DFT results

When a surface Mo atom (bonded to 10 Mo, and to F of the adsorbate; level with the adsorbate-free surface's top heavy atom; one of 2 alike) beside intact adsorbed hexafluorobutadiene on clean Mo(110) (adsorbate coverage of 0.89 per nm²) is calculated with r2SCAN on r2SCAN+rVV10 geometries (remark: at best metastable, as a reacted form is lower), the Bader charge on Mo in the ground state is 0.12 e, the Bader charge on Mo in the core-hole state, including the charge of the hole is -0.30 e and the initial-state ΔBE(Mo 3d5/2) range across like atoms (max − min) is 0.13 eV.